Within DFT-r2SCAN, In3SbTe2 (C2/c) is found to have a density of states N(E) averaged over approximately E_F ± 0.4 eV of 0.294 states/eV per atom. B at the C position in CHf2N3Ti2 (P4/mmm) (substituted fraction x = 1/4) was studied in DFT-PBEsol, where its substitution energy equals 0.62 eV. A (10-10) film of Ti2ZnN (about 13 Å thick) was studied in DFT-PBEsol, where its a-axis length equals 2.986 angstrom, its unit-cell edge length b equals 13.22 angstrom, its mean nearest-neighbor separation equals 2.185 angstrom and its thickness between the outermost atoms equals 11.35 angstrom. Within DFT-PBEsol, the neutral Ir vacancy (next to 12 Ir) in AlIr7 (Fm-3m) (supercell of 32 atoms) is found to have a density of states N(E) averaged over approximately E_F ± 0.4 eV of 0.773 states/eV per atom.